DFT results

Crystal; Space group; Case; Theory; Remark; Result
InPS2Se2; C2, no. 5; (100) slab, 14.7 Å film; r2SCAN; -; EA 4.26 eV
K2MnI5; I4mm, no. 107; -; r2SCAN; -; largest on-site spin moment 4.117 Bohr magnetons
SrYSe2F; P4/nmm, no. 129; (101) slab, 7.8 Å film; PET-OMat-S (machine-learned potential); -; γ_surf 0.50 J/m2
Hf4NiGe; I422; -; SCAN+rVV10; -; density of states N(E) averaged over approximately EF ± 0.4 eV 1.042 states/eV per atom
Ta2RuFe3; P63/mmc; neutral Ta-on-Ru antisite, 36-atom cell; r2SCAN; -; "density of states N(E) averaged over approximately EF ± 0.4 eV 0.931 states/eV per atom; near-EF spin polarization 3.13 %; largest on-site spin moment 2.523 Bohr magnetons"
Ca5MgSe6; P-62m, no. 189; -; BLYP; doubtful: it includes the strain energy of another functional's geometry; ΔE_mix vs. P63mc MgSe and P63mc CaSe 25.72 meV/atom
Cu2HgGeS2Te2; Fmm2, no. 42; -; vdW-DF-cx; doubtful: the average over energy may be far from the value at the Fermi level itself, and can even change the other way; density of states N(E) averaged over approximately EF ± 0.4 eV 0.160 states/eV per atom
TaNb2Mo3; Amm2; (010) surface, 6.4 Å film; PET-OMAD-S (machine-learned potential); -; γ_surf 3.20 J/m2